r2SCAN+U gives SmMn2O5 [Pbam] a rigidity modulus of 87 GPa and a Young's modulus (Y) of 223 GPa.
r2SCAN+rVV10 gives the (211) surface of thorium dodecaboride [Fm-3m] a surface formation energy of 3.0 J/m2.
r2SCAN+rVV10 predicts that KNa2GdBr6 [R3] has an average volume per atom of 32 Å^3/atom.
r2SCAN with independent particles and HSE06's gap, at long wavelengths predicts that calcium magnesium nitride [P-3m1] (gap: HSE06, wavelength: 589, thickness: 500) has a long-wavelength refractive index (IPA) of 2.20 and a long-wavelength birefringence in the independent-particle approximation of 0.085.